Within PBE+U, NiMn4Fe3O8 (space group R-3, rhombohedral) is found to have a density of 5.47 g/cm^3.
CaLa2S4 (space group Cmc21) was studied in r2SCAN, where its density equals 4.01 g/cm^3 and its cohesive energy E_c equals 5.57 eV per atom. In experiments on CaLa2S4 (I-43d), the density is 4.524 g/cm³.
Within r²SCAN+U, Zn2Fe2O5 (space group P63/mmc) is found to have a V/N of 11.5 Å^3/atom.
Mo2N (space group Fd-3m, cubic) was studied in r2SCAN, where its computed band gap equals 0.00 eV. Measurements on Mo2N (phase not stated) find a band gap of 0 eV (a metal, no gap).
Li6Si2O7 (space group P-421m) was studied in r2SCAN, where its net magnetic moment μ equals 0.00 μ_B/atom.
CaSiN2 (space group I-42d, tetragonal) was studied in r2SCAN, where its density equals 3.33 g/cm^3 and its cohesive energy E_c equals 5.51 eV per atom.
Within r²SCAN+U, KMoF4 (space group P4/mmm, tetragonal) is found to have a site magnetic moment (max.) of 1.71 μ_B, a net magnetization of 0.00 T and an energy of the lowest non-ferromagnetic order relative to the ferromagnetic state of -63 meV per magnetic atom.
Ru2ZnSi2 (space group I4/mmm, tetragonal) was studied in r2SCAN, where its formation enthalpy equals -0.26 eV per atom.
Within PBE, α-Na3AlH6 is found to have a density of 1.47 g/cm^3, a decomposition energy (negative if stable) of -11 meV/atom and a cohesive energy E_c of 2.21 eV per atom. Measurements on it find a density of 1.455 g/cm³.
La4Cu4O9 (space group R3m, rhombohedral) was studied in r2SCAN (remark: the magnetic order is undecided), where its net magnetic moment μ equals 0.12 μ_B/atom.
Hf3TiNi2 (space group Fmm2) was studied in PBE, where its computed band gap equals 0.00 eV.
Within PBE, Li6Mn4Sb5 (space group I-4, tetragonal) is found to have a net magnetic moment μ of 0.00 μ_B/atom.
Ni7As (space group Fm-3m, cubic) was studied in PBE, where its site magnetic moment (max.) equals 0.57 μ_B, its net magnetization equals 0.32 T, its Fermi-level spin polarization magnitude equals 57 % and its energy of the lowest non-ferromagnetic order relative to the ferromagnetic state equals 9 meV per magnetic atom.
Within PBE, Ta3C2 (space group R-3m) is found to have a net magnetic moment μ of 0.00 μ_B/atom.
Within r2SCAN, Ir3AgZn4 (space group Im-3m, cubic) is found to have a V/N of 13.8 Å^3/atom.
Within r2SCAN, chalcopyrite-type LiPN2 is found to have a density of 2.95 g/cm^3 and a cohesive energy E_c of 4.60 eV per atom.